Computed values

When Ni2AuSn (Cmcm, No. 63) (+2.4% (001) biaxial strain, out-of-plane dimension fixed) is calculated with vdW-DF-C09, the DOS near E_F (about ±0.2 eV) is 0.587 states/eV per atom.
We ran GGA-PBE on PbFCl-type SrFCl (remark: without LO-TO splitting) and found that its top zone-centre optical mode is 313 1/cm.
When Cs2AgAsBr6 (P4/mmm, No. 123) is calculated with PBEsol+SOC, the DOS near E_F (about ±0.2 eV) is 0.131 states/eV per atom.
We ran GGA-PBEsol on HfZrSn2O8 (Pm, No. 6) (at the lattice parameters of HfZrTi2O8) (remark: doubtful) and found that its hole effective mass (harmonic mean over directions) is 5.411 m_e.